DFT results

Calculations on gaseous GeFCl2 (name: dichlorofluorogermyl radical) with ωB97X-D3(BJ) yield a r(Ge-F) of 1.733 angstrom, a center–ligand internuclear distance R(Ge–Cl) of 2.136 angstrom, a bond angle ∠(Cl–Ge–Cl) of 110 ° and a Cl-Ge-F bond angle of 106 °.

With ωB97X-D3(BJ), we obtain for gaseous GeFI⁺ (doublet, cation of: fluoroiodogermylene) a r(Ge-F) of 1.713 angstrom, a r(Ge-I) of 2.803 angstrom and a F-Ge-I bond angle of 87 °.

Calculations on gaseous GeF(OH)2⁺ (singlet, cation of: fluorodihydroxogermanium) with ωB97X-D3(BJ) yield a r(Ge-F) of 1.675 angstrom, a center–ligand internuclear distance R(Ge–O) of 1.684 angstrom, a F-Ge-O bond angle of 121 ° and a bond angle ∠(O–Ge–O) of 118 °.

Calculations on gaseous GeF3I⁺ (doublet, cation of: trifluoroiodogermane) with ωB97X-D3(BJ) yield a center–ligand internuclear distance R(Ge–F) of 1.679 angstrom, a r(Ge-I) of 2.589 angstrom, a minimum F-Ge-F angle of 114 °, a max. bond angle F-Ge-F of 115 °, a min ∠F-Ge-I of 101 ° and a largest angle subtended at Ge by F and I of 106 °.

With PBE0-D3(BJ), we obtain for gaseous GeF4(py) (py: pyridine) a d(Ge-F), centre to ligand of 1.722 angstrom, a d(Ge-N), centre to ligand of 2.116 angstrom, a q_IAO of the central Ge of 1.91 e and a Bader partial charge on the Ge centre of 2.70 e.

Calculations on gaseous GeF2(OH)2 with PBE0-D3(BJ) yield a d(Ge-F), centre to ligand of 1.710 angstrom, a d(Ge-O), centre to ligand of 1.727 angstrom, a q_IAO of the central Ge of 1.86 e and a Bader partial charge on the Ge centre of 2.61 e.

Calculations on gaseous GeF(NH2)2⁺ (singlet, cation of: diamidofluorogermanium) with ωB97X-D3(BJ) yield a r(Ge-F) of 1.681 angstrom, a center–ligand internuclear distance R(Ge–N) of 1.727 angstrom, a F-Ge-N bond angle of 115 ° and a bond angle ∠(N–Ge–N) of 130 °.

With ωB97X-D3(BJ), we obtain for gaseous GeF⁺ (singlet, cation of: fluorogermylidyne radical) a r(Ge-F) of 1.678 angstrom.